When PtSrO3 (Imma, No. 74) is calculated with AM05 (remark: doubtful: it includes the strain energy of another functional's geometry), the ΔEf is -1.43 eV atom⁻¹.

We ran r²SCAN on TlKS2 (I4/mcm, No. 140) and found that its ρ is 4.834 g/cm³, its average distance from each atom to its closest neighbor is 2.773 Å, its unit-cell edge length a is 7.816 Å, its length of lattice vector c is 6.919 Å and its mean S–neighbor distance (2 nearest neighbors) is 2.573 Å.

When Li2KSb (Amm2, No. 38) is calculated with HSE06 (remark: doubtful), the directional harmonic mean hole mass ⟨1/mh*⟩⁻¹ is 0.404 m_e.

We ran HSE06 on SrRbH2F (P4/mmm, No. 123) and found that its calculated band gap is 3.74 eV.

We ran LDA on Rh3Au (P-6m2, No. 187) and found that its electronic DOS in a window of about ±0.2 eV centered on the Fermi energy is 1.658 states/eV per atom and its average electron speed at the Fermi level is 2.884 10⁵ m/s.

When HfSnGe2O8 (C2/m) is calculated with PBEsol, the compression modulus is 218 GPa.

We ran HISS on Zr2MoAu (Fm-3m) (+3% biaxial strain in the (001) plane) and found that its calculated band gap is 0.00 eV.

We ran SevenNet-l3i5 (machine-learned potential) on L12 Pd3Ti (Pm-3m, No. 221) ((111) in-plane biaxial strain of +1.5%) and found that its frequency of the lowest Γ-point optical mode (negative values denote imaginary frequencies) is -34.83 cm^-1.

When Ge3Si2C (I-4m2, No. 119) ((001) in-plane biaxial strain of -1%) is calculated with PBEsol, the mean atomic volume is 17.7 Å3/atom.

When Ga3PtSr (I4mm, No. 107) (pressure: 5 GPa) is calculated with BEEF-vdW, the calculated band gap is 0.00 eV.

When antiperovskite Mg3NBi is calculated with GAM, the ΔEf is -0.06 eV atom⁻¹.

When ordered Cd0.75Hg0.25Te (P-4m2, No. 115) is calculated with HSE06@PBE, the calculated band gap is 1.04 eV. When Cd0.75Hg0.25Te (alloy, F-43m) is measured, the optical gap is 1.03 eV (film, electrodeposited, annealed at 300 C, optical absorption).